Calculated properties

LaPtPd2Ga2 [Cmmm] (-3.6% biaxial strain in the (010) plane) was studied in hybrid DFT (HSE06), where its density of states N(E) averaged over approximately E_F ± 0.2 eV equals 0.379 states/eV per atom.
the scandium chromium germanide ScCr2Ge2 [I4/mmm] (-1% biaxial strain parallel to (001)) was studied in DFT (r2SCAN), where its density of states N(E) averaged over approximately E_F ± 0.2 eV equals 0.392 states/eV per atom, its largest on-site spin moment equals 3.070 Bohr magnetons, its E_strained − E_unstrained equals 1.861 meV atom⁻¹ and its ⟨σ_∥⟩ (tension positive) equals -1.807 GPa.
intermetallic Y2Mn3CoGa4 [P-4m2] (using the Y2Mn3CoSi4 cell parameters) was studied in DFT (r2SCAN), where its density of states N(E) averaged over approximately E_F ± 0.2 eV equals 0.544 states/eV per atom, its spin polarization near the Fermi level equals -23.40 % and its largest on-site spin moment equals 3.248 Bohr magnetons.
intermetallic CaMg3La2Pt4 [C222] was studied in HISS, where its density of states N(E) averaged over approximately E_F ± 0.2 eV equals 0.412 states/eV per atom.
Within DFT (PBEsol), Cd2OTe [I-42d] (-0.75% biaxial strain parallel to (100)) is found to have a density of states N(E) averaged over approximately E_F ± 0.2 eV of 0.140 states/eV per atom, an E_strained − E_unstrained of 0.365 meV atom⁻¹ and a ⟨σ_∥⟩ (tension positive) of -0.314 GPa.
intermetallic MoW6Al [R-3m] was studied in DFT (r2SCAN), where its density of states N(E) averaged over approximately E_F ± 0.2 eV equals 0.485 states/eV per atom, its Voigt–Reuss–Hill shear modulus equals 122.8 GPa, its isotropic Young's modulus in the Voigt–Reuss–Hill (VRH) scheme equals 321.8 GPa, its elastic stiffness c11 equals 460.6 GPa, its elastic stiffness c12 equals 210.8 GPa and its elastic stiffness c13 equals 180.7 GPa.
Within DFT (r2SCAN), In2Ga3As2Bi3 [Imm2] (+0.75% biaxial strain parallel to (001)) is found to have a density of states N(E) averaged over approximately E_F ± 0.2 eV of 0.063 states/eV per atom, an E_strained − E_unstrained of 0.666 meV atom⁻¹ and a ⟨σ_∥⟩ (tension positive) of 0.513 GPa.
Within WC, the titanium tantalum vanadium oxide TiTaV2O6 [R3] is found to have a density of states N(E) averaged over approximately E_F ± 0.2 eV of 0.706 states/eV per atom, a spin polarization near the Fermi level of 31.88 % and a largest on-site spin moment of 1.891 Bohr magnetons.
Ir3Ni2GeSi4 [Amm2] was studied in DFT (LDA), where its density of states N(E) averaged over approximately E_F ± 0.2 eV equals 0.450 states/eV per atom.
Within r2SCAN-L, Zr3Pd5 [P4/mmm] (+2.25% uniaxial strain along [110], other dimensions held) is found to have a density of states N(E) averaged over approximately E_F ± 0.2 eV of 0.558 states/eV per atom.
Within v2-sregTM, intermetallic Hf5MoCo4 [P4/mmm] (shear strain of +4.5% between the [100] and [001] directions) is found to have a density of states N(E) averaged over approximately E_F ± 0.2 eV of 0.664 states/eV per atom, a spin polarization near the Fermi level of 35.64 % and a largest on-site spin moment of 1.213 Bohr magnetons.
Within hybrid DFT (HSE06), the lead nickel bismuth fluoride PbNiBiF [P4/nmm] (uniaxial strain ∥ [001]: +1.5%) (remark: doubtful: the k-mesh, or the interpolation on it, may be too coarse) is found to have a density of states N(E) averaged over approximately E_F ± 0.2 eV of 0.356 states/eV per atom.